DFT-PBEsol gives nickel a compression modulus of 231 GPa. As measured, it has a bulk modulus of 183 GPa (polycrystal, 293 K).

vdW-DF-C09 predicts that trigonal ordered NbS<sub>1.5</sub>Te<sub>0.5</sub> [P3m1, No. 156] has a mean atomic volume of 20.4 Å³/atom.